With PBEsol, we obtain for the C1 Si1(10-10) surface [P6₃/mmc] (9.9 Å film) an electron work function of 6.05 eV. Experimentally, C1 Si1 (hexagonal, P63mc) has a work function of 4.4 eV (300 K). With PBE, we obtain for the FeB-type TiSi(010) surface (5.4 Å film) an electron work function of 4.04 eV.